First-principles data

Calculations on a neutral Sb vacancy defect (site 2 of 3) in Sr₂PtNi₃Sb₄ [No. 115] (periodic cell with 30 atoms) with r²SCAN yield a mean outward NN displacement Δr around the defect of 0.153 Å and a largest host-atom relaxation distance of 0.166 Å.
With HSEsol, we obtain for Sc₂TaB₂ [No. 15] a volume per atom of 16 Å³ per atom.
With SOGGA, we obtain for a sheet of AsP a valence band maximum below the vacuum level of 5.7 eV.
With r²SCAN, we obtain for HgTlCl(100) [No. 129] (4.4 Å slab) (remark: doubtful) an average nearest-neighbour interatomic distance of 3.050 Å.
With HSE, we obtain for ZrCuGeAs(100) [No. 129] (7.4 Å slab) a calculated VBM–CBM gap of 0.0 eV.
Calculations on a (100)-oriented film of W₂Pt₄Ni₃ (around 8 Å in thickness, indices relative to the ordered structure's axes) with GGA-PBEsol yield an a of 3.770 Å, a b of 7.965 Å, an average nearest-neighbour interatomic distance of 2.512 Å and a thickness d from the bottommost to the topmost atom of 6.601 Å.
Calculations on Y2LuScO6 [P-6m2] with MACE-MPA-0 (machine-learned potential) yield a stiffness matrix element C44 of 71.94 GPa, a Poisson's ratio νH in the Hill approximation of 0.307, a vL (polycrystal) of 6.393 km/s, an aggregate shear-wave velocity VS of 3.372 km/s and an elastic Debye temperature θD of 461.9 K.
With GGA-PBEsol, we obtain for PdAu₂Zn₆(100) [No. 12] (4.2 Å slab) an average DOS within approximately ±0.2 eV of the Fermi level of 0.412 states/eV per atom.
Calculations on a neutral Cl vacancy defect in K₂AgVCl₆ [No. 164] (periodic cell with 30 atoms) with r²SCAN yield a net μ_spin per cell of 7 Bohr magnetons.
With GGA-PBEsol, we obtain for Sc₂Pd₂Ga [No. 71] a bulk elastic modulus of 120 GPa.
With r2SCAN+D3(BJ), we obtain for Bi at the Te position in Hf₃S₅Te [No. 156] (1 out of 4) a ΔE_sub of 1.4 eV.
Calculations on YAg2Al2 [Fmmm] with r²SCAN yield an average DOS within approximately ±0.4 eV of the Fermi level of 0.454 states/eV per atom.
Calculations on the (11-20) surface of In3Al2Sb5 [R3m] (6.8 Å film) with r²SCAN yield a valence band maximum below the vacuum level of 5.0 eV.
Calculations on Pb at the Ga position (10-fold site) in ScPdGa₄ [No. 11] (1 out of 16) with OFR2 yield an average DOS within approximately ±0.4 eV of the Fermi level of 0.325 states/eV per atom.
Calculations on LiScC₂O₆ [No. 148] with HISS yield a calculated widest band gap in the vicinity of the Fermi level of 7.067 eV and a calculated energy gap between occupied and unoccupied states of 7.067 eV.
With GGA-PBEsol, we obtain for Ni₄GeSi₃(010) [No. 31] (10.4 Å slab) a specific surface energy of 2.4 J m⁻².
With PET-OMat-S (machine-learned potential), we obtain for MnNi₂Zn [No. 139] a formation energy of -0.2 eV/atom.
Calculations on Pt₄NiCu₅ [No. 12] with GGA-PBEsol yield a bulk elastic modulus of 219 GPa.
With r²SCAN, we obtain for Al₆BAs₇ [No. 160] an a of 3.936 Å and a unit-cell edge length c of 67.80 Å.
With WC, we obtain for TaAlSi(0001) [No. 153] (9.0 Å slab) an average DOS within approximately ±0.2 eV of the Fermi level of 0.597 states/eV per atom.
With PBEsol+DMFT, we obtain for RhSn₂(101) [No. 140] (4.2 Å slab) a maximum long-time d-shell magnetic moment in the paramagnetic phase of 0.083 Bohr magnetons, a largest instantaneous d-shell magnetic moment of 1.145 Bohr magnetons and a QP mass enhancement of 1.088.
With GGA-PBEsol, we obtain for Pb at the Si position in Sr₂RhCoSi₂ [No. 115] (doped with 25% lead) an average DOS within approximately ±0.4 eV of the Fermi level of 0.620 states/eV per atom.
With GGA-PBEsol, we obtain for Mg5HfAg4 [P4/mmm] (remark: without LO-TO splitting) a highest phonon wavenumber at q = 0 (without LO–TO splitting) of 246 cm⁻¹.
With MS-B86bl, we obtain for Ga₃SiSn₄Bi₄ [No. 8] (remark: doubtful: it includes the strain energy of another functional's geometry) an alloy formation enthalpy from the I4mm parent compounds GaSnBi and SiSnBi of 5.014 meV atom⁻¹.
With PET-MAD-S 1.6 (machine-learned potential), we obtain for Ca₃IrSn₃ [No. 12] a bulk elastic modulus of 49 GPa.
Calculations on Cu at the Ga position in Y₂GaSi₂ [No. 127] (1 out of 6) with r²SCAN yield an a of 6.906 Å, a unit-cell edge length c of 4.259 Å, an average distance from the dopant site to its 4 nearest neighbors of 2.652 Å and an atomic volume change ΔΩ/Ω0 of -1.268 %.
Calculations on LaCdIn₂Al₄ [No. 123] with r²SCAN yield a ρ_calc of 5.260 g/cc, an average nearest-neighbour interatomic distance of 2.836 Å, an a of 4.798 Å, a unit-cell edge length c of 8.076 Å and an average distance from In to its 5 nearest neighbors of 2.733 Å.
Calculations on Ag2Au6Sn [Immm] with r²SCAN yield a ρ_calc of 15.46 g/cc, an average nearest-neighbour interatomic distance of 2.896 Å, an average distance from Ag to its 12 nearest neighbors of 2.935 Å and an average distance from Au to its 12 nearest neighbors of 2.948 Å.
Calculations on Ni₃Pt [No. 194] with BEEF-vdW yield an average DOS within approximately ±0.4 eV of the Fermi level of 1.634 states/eV per atom, a spin polarisation in the vicinity of the Fermi level of -65.91 % and a maximum local spin moment of 0.701 Bohr magnetons.
With r²SCAN, we obtain for Ba₂SrPd [No. 71] an a of 4.632 Å, a b of 6.156 Å and a unit-cell edge length c of 13.73 Å.
With M06-SX, we obtain for a neutral Se-on-S antisite (site 2 of 3) in Cd6S5Se [C222] (24-atom cell) a calculated widest band gap in the vicinity of the Fermi level of 2.004 eV and a calculated energy gap between occupied and unoccupied states of 2.004 eV.
With TM, we obtain for a sheet of Sn2Mo2S5Se3 [Cm] (2 layers) (remark: doubtful) a valence band maximum below the vacuum level of 5.2 eV.